Calculations on L21 ScNi$_{2}$Al with revTPSS yield a calculated density of 5.86 g/cm³ and an electronic density of states at the Fermi level N(E$_{F}$) of 0.56 per eV per atom.
Calculations on Rh3Cu2Sb (P-3m1) with DFT-r2SCAN yield a total magnetic moment per atom of 0.00 Bohr magnetons per atom.